[rev-vdW-DF2] ferromagnetic Ni(100) with subsurface interstitial B, 1.8 B atoms/nm², most stable site up to 2.15 Å deep (remark: a host atom moved far off its site): B height above the topmost atoms of the clean surface = -0.88 angstrom, r(B–nearest Ni) = 1.91 angstrom, B Bader charge = 0.02 e, Δm_tot of the slab = -2.1 μ_B
[rev-vdW-DF2] B in-diffusion saddle point at the (100)-oriented Mo surface, 1.3 B atoms/nm², between its most stable site on the surface and that up to 2.15 Å deep (remark: the saddle leads to a state with a displaced host atom): B height above the topmost atoms of the clean surface = 0.31 angstrom, r(B–nearest Mo) = 2.16 angstrom, B Bader charge = -0.69 e